First-principles data

With DFT-HSE06, we obtain for InGeSe3 (R-3, rhombohedral) (carriers: electrons) an effective mass m* of electrons along the axis of smallest mass from the HSE06 hybrid functional of 0.13 m_0, a HSE06 electron effective mass along the heaviest direction of 0.24 m_0, an assured electron density-of-states effective mass (HSE06) of 0.15 m_0, an electron Fermi-surface complexity factor calculated with the HSE06 hybrid functional of 1, an assured electron complexity factor (HSE06) of 1 and a minimum same-k energy spacing from the lowest conduction band to the next near the conduction band minimum in HSE06 of 1.12 eV.
With HSEsol, we obtain for MgCd3Si4P8 (P-4) a calculated E_gap of 1.90 eV.